First-principles data

With GGA-PBEsol, we obtain for W2Ru [I4/mmm] a RI at 589 nm of 2.747 and a RI at 193 nm of 1.271.
With GGA-PBEsol, we obtain for Ta3Co5 [Cmmm] (remark: doubtful) a RI at 589 nm of 4.368, an extinction coefficient at 589 nm of 3.756 and an extinction coefficient at 193 nm of 2.746.
With GGA-PBEsol, we obtain for Hf2VPb [P4/mmm] (remark: doubtful: two programs disagree under PBEsol) a RI at 589 nm of 3.790 and an extinction coefficient at 589 nm of 2.577.
Calculations on Rb2Ga2PbSn [P4mm] with GGA-PBEsol yield a RI at 589 nm of 2.966, a RI at 193 nm of 0.405 and an extinction coefficient at 193 nm of 1.538.
With GGA-PBEsol, we obtain for W3ReMn8 [P3m1] a RI at 589 nm of 3.048 and a RI at 193 nm of 1.001.
Calculations on MnGaNO [Pca21] with PBE0 (remark: not the ground state; doubtful) yield a RI at 589 nm of 2.125.
Calculations on RbKAg2Cl6 [P-1] (at 8 GPa) with r²SCAN yield a RI at 589 nm of 1.131, an extinction coefficient at 589 nm of 0.719, a RI at 193 nm of 2.155 and an extinction coefficient at 193 nm of 0.245.
Calculations on Sn2MgO3 [Pmn21] (+2% biaxial strain in the (001) plane) with r²SCAN (remark: doubtful) yield a RI at 589 nm of 2.911.
With r²SCAN, we obtain for TaNbRh6 [P4/mmm] ((001) biaxial strain, ε = -4.5%) (remark: doubtful: two programs disagree under PBEsol) a RI at 589 nm of 5.055.
Calculations on Nb3Ta5 [P4/mmm] with GGA-PBEsol (remark: doubtful: two programs disagree under PBEsol) yield a RI at 589 nm of 2.702 and an extinction coefficient at 589 nm of 2.571.
With r²SCAN, we obtain for Al2Zr2TeSe [P4mm] ((110) biaxial strain, ε = +2%) (remark: doubtful) a RI at 589 nm of 2.664.
Calculations on PdO2F5 [P1] (under an applied pressure of 1.5 GPa) with rMS-RPBEl (remark: doubtful) yield a RI at 589 nm of 1.764 and an extinction coefficient at 589 nm of 0.763.
Calculations on WNi3 [P63/mmc] with r²SCAN (remark: doubtful: two programs disagree under PBEsol) yield a RI at 589 nm of 5.195.
With r²SCAN, we obtain for Hf2V3Fe [R-3m] (remark: doubtful: two programs disagree under PBEsol) a RI at 589 nm of 3.181, an extinction coefficient at 589 nm of 4.483 and an extinction coefficient at 193 nm of 2.277.
With GGA-PBEsol, we obtain for KAgCl3 [R-3c] (initial symmetry R-3c) a RI at 589 nm of 0.813, an extinction coefficient at 589 nm of 0.903, a RI at 193 nm of 1.794 and an extinction coefficient at 193 nm of 0.398.
Calculations on gamma-germanium telluride [Pnma] (under an applied pressure of 2 GPa) with rev-vdW-DF2 (remark: doubtful) yield a RI at 589 nm of 2.755. Experiment gives GeTe (R3m) at ambient pressure a refractive index of 6.
Calculations on tin selenide [I4/mmm] with LDA (remark: doubtful) yield a RI at 589 nm of 4.791. As measured, SnSe (Pnma) has a refractive index of 3.595 (extrapolated to infinite wavelength).
With r²SCAN, we obtain for NbWPd8 [P4/m] (remark: doubtful: two programs disagree under PBEsol) a RI at 589 nm of 4.706.
Calculations on W5Mo7 [P2/m] ((001) biaxial strain, ε = +2%) with r²SCAN (remark: doubtful) yield a RI at 589 nm of 3.932.
With r²SCAN, we obtain for W3MoMn8 [P3m1] a RI at 589 nm of 3.000 and a RI at 193 nm of 1.029.
With GGA-PBEsol, we obtain for CoPdAs [P4/nmm] (remark: doubtful: two programs disagree under PBEsol) a RI at 589 nm of 3.207.
Calculations on CaHgGe [Pnma] with SCAN (remark: doubtful) yield a RI at 589 nm of 4.005 and an extinction coefficient at 589 nm of 3.769.
With SCAN+rVV10, we obtain for Cu10AlIn [P-62m] (remark: doubtful) a RI at 589 nm of 1.045.
With GGA-PBEsol, we obtain for Hf2IrRhCo2Ga2 [P-4m2] (remark: doubtful: two programs disagree under PBEsol) a RI at 589 nm of 3.620 and an extinction coefficient at 193 nm of 2.209.